Simulation summary

Within optB88-vdW//rev-vdW-DF2, the reaction CH3NH* → CH3N* + H* on Al-terminated RuAl(100) (remark: the same calculation in rev-vdW-DF2 missed its lab check) is found to have an ETS − EIS, with the adsorbed reactant as initial state of 1.44 eV.
a β-Ga2O3 film (C2/m phase, (100) orientation, free-standing, 6 cation layers) (12.2 × 3.0 × 5.8 Å cell setting, bare surfaces, lateral lattice parameters relaxed, areas from the unrelaxed slab) was studied in r2SCAN+rVV10 (remark: this method missed its lab check), where its relative change in interlayer spacing from the bulk value for cation layers 1 and 2 (layer 1 at the surface, mean of the two faces) equals 0.6 %, its relative change in interlayer spacing from the bulk value for cation layers 2 and 3 (layer 1 at the surface, mean of the two faces) equals 0.3 % and its relative change in interlayer spacing from the bulk value for cation layers 3 and 4 (layer 1 at the surface, mean of the two faces) equals 0.7 %.